{"compound": "AgBC4N4", "space_group": "P-43m, cubic", "system": "at 6 gigapascals", "method": "HSE06", "theoretical minimum direct energy gap [eV]": 5.944}
{"compound": "BaSr3SeTe3", "space_group": "Amm2, orthorhombic", "system": "(010) in-plane biaxial strain of +1%", "method": "PET-OMAD-S (machine-learned potential)", "mean atomic volume [A^3/atom]": 36.5}
{"compound": "Sn3P4", "space_group": "P-43m, cubic", "method": "PBEsol", "mean atomic volume [A^3/atom]": 24.2}
{"compound": "Al8N4AsP3", "space_group": "Cm, monoclinic", "method": "HSE06", "theoretical electronic band gap [eV]": 0.72}